compound & space group & theory & result \\
\hline
Y2MnRu3 & R-3m, No. 166 & r2SCAN & site-projected magnetic moment of Y -0.05 μ_B; site-projected magnetic moment of Mn 3.59 μ_B; site-projected magnetic moment of Ru -0.35 μ_B \\
La2MgAl2 & Cmmm, No. 65 & r2SCAN & site-projected magnetic moment of La 0.04 μ_B \\
Rb2AmCl5 & Pnma & r2SCAN+rVV10 & site-projected magnetic moment of Am 5.76 μ_B \\
K3Ce2PaSe6 & C2/m, No. 12 & r2SCAN+rVV10 & site-projected magnetic moment of Ce 1.13 μ_B; site-projected magnetic moment of Pa 1.29 μ_B \\
LuPuSe2 & R-3m, No. 166 & r2SCAN & site-projected magnetic moment of Pu 5.25 μ_B \\
RaPu(PO4)2 & C2/c, No. 15 & r2SCAN+U & site-projected magnetic moment of Pu 3.66 μ_B \\
La8Ni2Ru & C2/m, No. 12 & r2SCAN & site-projected magnetic moment of Ru 0.06 μ_B \\
KMnPaO5 & C2/c, No. 15 & r2SCAN+U & site-projected magnetic moment of Mn 2.45 μ_B; site-projected magnetic moment of Pa 0.05 μ_B \\
ScMn3Pt12 & P4/mmm, No. 123 & r2SCAN & site-projected magnetic moment of Sc -0.04 μ_B \\
EuBiO2I & P21/m, No. 11 & r2SCAN & site-projected magnetic moment of Eu 6.67 μ_B \\
BaNpHfO6 & P-31c, No. 163 & r2SCAN+U & site-projected magnetic moment of Np 1.06 μ_B; site-projected magnetic moment of O -0.05 μ_B \\
Y2Ni9Al & Cmmm, No. 65 & r2SCAN & site-projected magnetic moment of Y -0.04 μ_B \\
TiVCoAl & F-43m & r2SCAN & site-projected magnetic moment of Ti 0.30 μ_B; site-projected magnetic moment of V 2.21 μ_B; site-projected magnetic moment of Co -0.06 μ_B \\
Ni15IrGe4 & P4/mmm, No. 123 & r2SCAN & site-projected magnetic moment of Ir 0.82 μ_B \\
FePdAu & C2/m, No. 12 & r2SCAN & site-projected magnetic moment of Fe 3.28 μ_B; site-projected magnetic moment of Pd 0.31 μ_B; site-projected magnetic moment of Au 0.04 μ_B \\
EuAg2 & Imma, No. 74 & r2SCAN & site-projected magnetic moment of Eu 6.87 μ_B \\
ZrCrCo4 & F-43m, No. 216 & r2SCAN & site-projected magnetic moment of Zr -0.26 μ_B; site-projected magnetic moment of Cr 3.30 μ_B; site-projected magnetic moment of Co 1.83 μ_B \\
YMg2Ni9 & R-3m, No. 166 & r2SCAN & site-projected magnetic moment of Y -0.06 μ_B \\
V5Ru4Rh & P4/mmm & r2SCAN & site-projected magnetic moment of Rh 0.39 μ_B \\
Na3CrH6 & R-3, No. 148 & r2SCAN & site-projected magnetic moment of Cr 2.10 μ_B \\
Sc5MgIn2 & Amm2, No. 38 & r2SCAN & site-projected magnetic moment of Mg 0.04 μ_B \\
Sc2V2O7 & Fd-3m, No. 227 & r2SCAN+U & site-projected magnetic moment of V 0.82 μ_B \\
Y5Sc & Cmmm, No. 65 & r2SCAN & site-projected magnetic moment of Sc 0.82 μ_B \\
LiPuF6 & R-3 & r2SCAN & site-projected magnetic moment of Pu 2.66 μ_B \\